DFT results

Task: estimate the r2SCAN meta-GGA result for Cr₂CoSe₃S [Cm, no. 8].
Answer: hydrostatic pressure coefficient of the energy gap -40.3 meV/GPa, theoretical volumetric deformation potential of the energy gap 2.69 eV, theoretical aV (lowest direct gap) 1.44 eV, log-log slope of magnetic moment versus volume 0.43 and bulk modulus under hydrostatic loading 66.6 GPa

Q: What does r2SCAN+rVV10 give for Bi₂Ga₂Ca [R3̄m, no. 166]?
A: The interband imaginary permittivity ε″ at 0.5 eV is 3.0, the interband imaginary permittivity ε″ at 0.75 eV is 5.3, the interband imaginary permittivity ε″ at 1 eV is 6.2, the interband imaginary permittivity ε″ at 1.25 eV is 7.9, the interband imaginary permittivity ε″ at 1.5 eV is 12 and the interband imaginary permittivity ε″ at 2 eV is 16.

Task: estimate the r2SCAN+rVV10 result for K2RaSnTe4 [I-42m].
Answer: bulk modulus 20 GPa

Q: What does r2SCAN + SOC give for TiBaTl₂F₈ [P2/m, no. 10]?
A: The spin splitting ΔEVB is 0.00 meV, the linear spin-splitting coefficient for holes is 0.00 eV Å, the spin splitting of the conduction band is 0.00 meV and the conduction-band spin-splitting coefficient α is 0.00 eV Å.

Q: What does r2SCAN meta-GGA give for InAu₅Pd₂ [Pbam, no. 55]?
A: The NN Pd–In separation is 2.81 Å and the Au–Au nearest-neighbor distance is 2.86 Å.

Task: estimate the r2SCAN+rVV10 result for C14H26AuF6N10Ni2O4P [P-1].
Answer: principal component of the electric field gradient at the nickel site -0.97 ×10²¹ V/m², (Vxx − Vyy)/Vzz at the Ni site 0.26, Ni quadrupolar coupling magnitude 3.81 MHz, highest Ni NQR frequency 1.93 MHz, principal component of the electric field gradient at the phosphorus site -0.43 ×10²¹ V/m² and (Vxx − Vyy)/Vzz at the P site 0.27

Task: estimate the r2SCAN meta-GGA result for AuRb₂Cs₄O [Cm, no. 8].
Answer: oxygen 2p occupation number per atom 5.4 and oxygen 2p band centre (filled states only, Fermi level at zero) -1.71 eV

Q: What does r2SCAN meta-GGA give for Ce2ONTe [I-4m2]?
A: The N(EF) with SOC is 1.36 per eV per atom.

Task: estimate the r2SCAN meta-GGA result for MoNb₂Ta [P4/mmm, no. 123].
Answer: principal component of the electric field gradient at the tantalum site 4.26 ×10²¹ V/m², (Vxx − Vyy)/Vzz at the Ta site 0.00, Ta quadrupolar coupling magnitude 327 MHz, highest Ta NQR frequency 70.0 MHz, principal component of the electric field gradient at the niobium site 0.57 ×10²¹ V/m² and (Vxx − Vyy)/Vzz at the Nb site 0.00

Q: What does r2SCAN meta-GGA give for BaAuGa [P213]?
A: The avg. Bader vol. (Ba) is 29.4 Å3, the avg. Bader vol. (Au) is 32.7 Å3 and the avg. Bader vol. (Ga) is 22.5 Å3.

Task: estimate the r2SCAN meta-GGA result for CaScNi2Ga [Imm2].
Answer: avg. Bader charge (Ca) 1.27 e, avg. Bader charge (Sc) 1.48 e, avg. Bader charge (Ni) -1.06 e and avg. Bader charge (Ga) -0.65 e

Q: What does r2SCAN+U give for FeCoLaCaO₆ [Pc, no. 7]?
A: The elastic modulus c11 is 299 GPa, the elastic modulus c12 is 120 GPa, the elastic modulus c13 is 138 GPa, the elastic modulus c22 is 279 GPa, the elastic modulus c23 is 113 GPa and the elastic modulus c33 is 284 GPa.

Q: What does r2SCAN meta-GGA give for GaMnFe₂ [P4/mmm, no. 123]?
A: The saturation magnetic polarisation Js is 1.88 T and the electron spin polarisation at εF is -68 %.

Task: estimate the HSE06 hybrid DFT result for CeTeI [Pmmn, no. 59].
Answer: theoretical direct band gap 2.61 eV

Task: estimate the r2SCAN+rVV10 shifted to the HSE06 gap result for Mg₂Cs₃GeBr₉ [P3̄m1, no. 164].
Answer: refractive index in the long-wavelength limit 1.94, high-frequency relative permittivity 3.78, RI at 589 nm 2.01, long-wavelength Δn 0.002, 589 nm birefringence 0.005 and Abbe's number 18

Task: estimate the r2SCAN meta-GGA result for ErMgSn [I4/mmm].
Answer: NN Mg–Sn separation 3.07 Å and NN Er–Sn separation 3.10 Å

Task: estimate the r2SCAN+rVV10 result for PdCdRbBr₆ [C2, no. 5].
Answer: ΔEf -0.90 eV per atom

Task: estimate the r2SCAN+U result for FeAs₂O₄ [P4₂/mbc, no. 135].
Answer: energy offset ΔE to the next same-spin valence band 0.00 eV

Q: What does r2SCAN meta-GGA give for CaY2SnO6 [R3]?
A: The conduction-band effective mass parallel to the ab plane is 0.52 m0 and the conduction-band effective mass along c is 0.50 m0.

Q: What does r2SCAN meta-GGA give for SnBiLaO₆ [P3̄1c, no. 163]?
A: The avg. Bader vol. (La) is 19.6 Å3, the avg. Bader vol. (Bi) is 12.6 Å3, the avg. Bader vol. (Sn) is 10.0 Å3 and the avg. Bader vol. (O) is 15.5 Å3.

Task: estimate the r2SCAN meta-GGA result for Au3Zn2Ga2 [C2/m].
Answer: width of the hyperbolic region 0.00 eV and mean interband ε″ (800–2500 nm) 43

Task: estimate the r2SCAN meta-GGA result for Y2Rh3CuGe4 [P-4m2].
Answer: elastic modulus c11 184 GPa, elastic modulus c12 90.5 GPa, elastic modulus c13 134 GPa, elastic modulus c33 179 GPa, elastic modulus c44 45.3 GPa and elastic modulus c66 17.8 GPa

Task: estimate the r2SCAN+rVV10 result for C₈H₁₇N₃O₄S₂ [P2₁, no. 4].
Answer: energy separation ΔE to the next valence band 0.00 eV

Q: What does r2SCAN+U give for La2AlCrO6 [C2/m]?
A: The maximum spin moment within an atomic sphere is 2.38 μ_B.

Task: estimate the r2SCAN meta-GGA result for Co₁₃Fe₄La₂ [R3m, no. 160].
Answer: net magnetic moment μ 1.71 Bohr magnetons per atom

Q: What does r2SCAN+rVV10 give for Y₂LaTe₃ [Immm, no. 71]?
A: The ΔEf is -1.64 eV per atom.

Task: estimate the r2SCAN+rVV10 result for Y2PtTe [R-3m] (remark: metallic, and in good metals electrons carry most of the heat).
Answer: electronic part of the thermal conductivity (WF law, r2SCAN, 300 K) 10 W m-1 K-1, ratio of bulk modulus to shear modulus 2.30, longitudinal elastic wave velocity (vl) 3.86 km s⁻¹, shear wave velocity 2.03 km s⁻¹, average sound velocity 2.27 km s⁻¹, Debye temperature (ΘD) 226 K and lower limit of lattice thermal conductivity 0.49 W m-1 K-1

Q: What does r2SCAN meta-GGA give for Cs2CdZn2O4 [C2/m]?
A: The electron m* (∥ b) is 0.34 m0, the me* along a is 0.38 m0 and the me* (⊥ ab) is 0.38 m0.

Q: What does r2SCAN meta-GGA give for Al₃Pt₁₂Fe [P4/mmm, no. 123]?
A: The avg. Bader vol. (Fe) is 9.5 Å3, the avg. Bader vol. (Pt) is 17.5 Å3 and the avg. Bader vol. (Al) is 5.1 Å3.

Task: estimate the r2SCAN meta-GGA result for MoHoO₄Br [P1̄, no. 2].
Answer: bulk modulus 52 GPa

Q: What does r2SCAN meta-GGA give for LaGeS₃ [P2₁/c, no. 14]?
A: The elastic modulus c11 is 63.3 GPa, the elastic modulus c12 is 36.0 GPa, the elastic modulus c13 is 31.1 GPa, the elastic modulus c22 is 80.1 GPa, the elastic modulus c23 is 42.7 GPa and the elastic modulus c33 is 71.0 GPa.

Task: estimate the r2SCAN meta-GGA result for LiPdH [P4/mmm] (remark: metallic, and in good metals electrons carry most of the heat).
Answer: PBEsol Wiedemann-Franz electronic thermal conductivity κel at 300 K 100 W m-1 K-1, ratio of bulk modulus to shear modulus 2.14, longitudinal elastic wave velocity (vl) 4.79 km s⁻¹, shear wave velocity 2.57 km s⁻¹, average sound velocity 2.87 km s⁻¹, Debye temperature (ΘD) 395 K and lower limit of lattice thermal conductivity 1.2 W m-1 K-1